Computed values

Calculations on RbTl2HoBr6 in R3 with r2SCAN+rVV10 shifted to the HSE06 gap (remark: 4f levels left out) yield an energy at which direct absorption first reaches 1 per micrometre of 4.98 eV, a calculated onset–gap separation (E_onset − E_gap) of 0.17 eV, an energy at which direct absorption first reaches 10 per micrometre of 4.98 eV, a direct contribution to the absorption coefficient at 589 nm of 0.00 per μm and an ideal solar cell efficiency for a 0.5 μm thick absorber with direct absorption only of 0.0 %.

With r2SCAN+U shifted to the HSE06 gap, we obtain for ZnMnGeO4 in Pnma an energy at which direct absorption first reaches 1 per micrometre of 3.44 eV, a calculated onset–gap separation (E_onset − E_gap) of 0.64 eV, an energy at which direct absorption first reaches 10 per micrometre of 5.19 eV, a direct contribution to the absorption coefficient at 589 nm of 0.00 per μm and an ideal solar cell efficiency for a 0.5 μm thick absorber with direct absorption only of 2.3 %.